Compound, Space group, System, Theory, Remark, Result
rhombohedral IrSn, R3̄m, -, HSEsol, -, density of states within about 0.2 eV of the Fermi level 0.364 states/eV per atom; mean Fermi velocity 7.857 10⁵ m/s
Ga2InB3N6, P-62m, -, rev-vdW-DF2, doubtful: it relaxed to a cell whose proportions differ from the given one's by over 8%, hole mass (harmonic mean over directions) 0.431 m_e
orthorhombic Mn₅Ni, Amm2, uniaxial strain ε = +3% along [010], r2SCAN, -, lattice constant a 3.916 Å; lattice constant b 2.523 Å; lattice constant c 12.73 Å; density 8.807 g/cm³; mean distance to the nearest neighbour 2.414 Å; shortest distance from Mn to its first shell of neighbours 2.402 Å
monoclinic RbAg₂AuS₂, C2/c, -, MS-B86bl, doubtful: it includes the strain energy of another functional's geometry, formation energy -0.44 eV per atom
MnFe3B4, C2/m, -, MACE-MPA-0 (machine-learned potential), -, volume 7.8 Å³ per atom
trigonal PdNi₂InSb, P3m1, "(0001) biaxial strain, ε = +2%", HISS+SOC, -, volume 16.5 Å³ per atom
monoclinic Tl₃Ga₅C₆, Pm, -, PBEsol, -, volume 15.3 Å³ per atom
HfVSb, I4/mmm, -0.5% biaxial strain in the (110) plane, BEEF-vdW, -, "density of states within about 0.2 eV of the Fermi level 0.573 states/eV per atom; energy relative to the unstrained cell 1.051 meV/atom; mean in-plane stress, positive in tension -1.677 GPa"
orthorhombic SrV₁₀O₁₅, Cmce, uniaxial strain ε = +2% along [010], r2SCAN, -, energy relative to the unstrained cell -47.34 meV/atom
monoclinic Ba₂Au₆MgTl₅, Pm, -, HISS, -, calculated band gap 0.00 eV
hexagonal Pt₃Ni, P6₃/mmc, at p = 8 GPa, MACE-MPA-0 (machine-learned potential), -, volume 14.2 Å³ per atom
orthorhombic N, Immm, at p = 1.5 GPa, LAK, doubtful, hole mass (harmonic mean over directions) 3.870 m_e
LiYTi2O6, R3, -, r2SCAN, doubtful, mean electron effective mass 2.62 electron masses
tetragonal Ti₃Cr₂, I4/mmm, -, r2SCAN+rVV10, doubtful: it includes the strain energy of another functional's geometry, formation energy 0.20 eV per atom
monoclinic SnWS₃Se, C2/m, -, rev-vdW-DF2, -, calculated band gap 0.00 eV
cubic MnAl, Pm3̄m, -, PBEsol+DMFT, -, largest lasting moment of a d shell in the paramagnet 1.962 μB; largest instantaneous moment of a d shell 2.567 μB; mass enhancement of the quasiparticles 4.309
orthorhombic Co₂PtNi, Amm2, "(100) biaxial strain, ε = -1.5%", SevenNet-l3i5 (machine-learned potential), -, "energy relative to the unstrained cell 7.266 meV/atom; mean in-plane stress, positive in tension -6.649 GPa"
trigonal ordered HfS₁.₂Te₀.₈, P3m1, "(0001) biaxial strain, ε = +1.5%", rev-vdW-DF2, -, "density of states within about 0.4 eV of the Fermi level 0.266 states/eV per atom; energy relative to the unstrained cell 3.644 meV/atom; mean in-plane stress, positive in tension 1.730 GPa"
orthorhombic TiTaRe₂Mo₂, Imm2, at p = 20 GPa, r2SCAN, -, longest distance from Mo to its first shell of neighbours 2.543 Å; change in volume -6.460 %
In5N2Sb3, Imm2, -0.8% uniaxial strain along [010], MS1, -, density of states within about 0.2 eV of the Fermi level 0.236 states/eV per atom
Zr4Mo2C3, P3m1, -, PBEsol, -, volume 15.0 Å³ per atom
ZnN6, C2, -, HSE06, -, calculated smallest direct gap 5.206 eV; hole mass (harmonic mean over directions) 1.863 m_e
orthorhombic MoWIr₂Co₄, Amm2, -, PBEsol, -, net magnetic moment 0.16 μB per atom
BeTe, F-43m, +0.8% biaxial strain in the (111) plane, HLE17, -, mean electron effective mass 0.41 electron masses